[TASK] hydrogen interstitial close to the amorphous Al2O3/amorphous InGa3Zn2O8 interface, 0.9 Å into the amorphous InGa3Zn2O8 from interface 1, bonded to 1 O at charge +1, bonded to 1 Ga + 1 Zn at charge -1 (remark: one site in one model; the glass itself may hold the carrier; its depth differs with its charge; the same calculation in HSE06 missed its lab check): +1/-1 trap level above the valence band edge of amorphous InGa3Zn2O8 = 2.64 eV
[r²SCAN] BeO (P63mc), growth-type intrinsic stacking fault (I1) on (0001), under 2% compressive biaxial strain in the plane: excess volume per unit fault area, ΔV/A = 0.005 angstrom, electron potential-energy step across the fault, towards the cation face = -0.100 eV
[B2GP-PLYP-D3(BJ)//ωB97X-D3(BJ)] gas-phase ion-pair formation e⁻ + SnH(OMe)2 → SnH(OMe)⁻ + OCH3⁺ (rearranged) + e⁻ (remark: not checked against measurements): thermodynamic threshold energy at 0 K = 8.08 eV
[RPBE] (33-61) twin boundary of WC-structured TaN (remark: not checked against measurements; the cut leaves faces that lie above the crystal's plain ones): interfacial work of separation = 3.40 J m-2
[rev-vdW-DF2] an adlayer of CH3CH(CH2)CH3 on Al/Ir-terminated IrAl(110), 1.02 nm² cell (remark: the surface itself rearranges; a forced packing, past saturation): work function of the adsorbate-covered surface at 6.8 per nm² = 4.12 eV, average Bader charge per adsorbate at a coverage of 6.8 nm⁻² = -0.39 e
[B2GP-PLYP-D3(BJ)//ωB97X-D3(BJ)] dissociative ionization of gas-phase HfClBr2 by electron impact to give HfClBr⁺ + Br + 2e⁻ (remark: not checked against measurements): thermodynamic threshold energy at 0 K = 11.95 eV
[r2SCAN + a Boltzmann size-effect model] Mg2Ni3P (R-3m), (10-11) top surface, current along [01-1-1], single crystal with fully diffuse surfaces (remark: not checked against measurements; its bulk resistivity comes from a calculation that missed its lab check): square-wire resistivity at 295 K and 5 nm linewidth = 31.6 micro-ohm cm, square-wire resistivity at 295 K and 10 nm linewidth = 23.7 micro-ohm cm, square-wire resistivity at 295 K and 20 nm linewidth = 19.6 micro-ohm cm
[r2SCAN with a full core hole] amorphous oxide with a metal composition of In:Ga:Zn = 2:1:1, O atom (of a hydroxyl; neighbours Zn at 2.01 Å (which has 4 O), In at 2.29 Å (6 O), In at 2.40 Å (5 O); H at 0.993 Å; 0.99 Å from the defect) at interstitial H (charge +1; as a hydroxyl; nearest metals Zn at 2.3 Å, Zn at 2.3 Å, In at 2.6 Å, Ga at 2.8 Å and In at 3.0 Å), 1 eV broadening, energy scale calibrated to ZnO's measured peak (remark: such values missed their lab check; a learned potential made the glass): O K-edge XANES onset energy at σ = 0.25 Mb = 533.37 eV, O K-edge XAS intensity-weighted average energy (IWAE, 528–548 eV) = 538.96 eV, O K-edge XANES peak energy (peak 1 of 2) = 535.3 eV, O K-edge photoabsorption peak location (no. 2 of 2) = 539.3 eV